Formula, Case, Functional, Remark, Calculated mean energy of the lowest majority-spin Mn d gap level relative to the VBM [eV], Calculated bottom of the lowest majority-spin Mn d level in the gap (above the valence band edge) [eV], "Calculated upper edge of the lowest majority-spin Mn d gap state, relative to the VBM [eV]", Occupancy of the lowest-energy majority-spin Mn d level within the gap [%], Share on Mn of the lowest majority-spin Mn d level in the gap [%]
β-Ga2O3 (C2/m) with Mn on 8.33% of the Ga sites (3.2×10²¹ cm⁻³), "periodic array of neutral dopants, site beside 6 O, at the undoped r2SCAN lattice, site symmetry m, no spin-orbit coupling", TASK on r2SCAN geometries, "not checked against measurements; another form is close in energy, and other methods may prefer it", 1.68, 1.50, 1.86, 100, 56
"Mn-substituted InGaZnO4 (R3m, 11.1% of the In sublattice, 1.4×10²¹ cm⁻³)", "crystal with Ga and Zn in separate layers, periodic array of neutral dopants, at the undoped r2SCAN lattice, no spin-orbit coupling", TASK on r2SCAN geometries, not checked against measurements, 0.89, 0.85, 0.93, 100, 50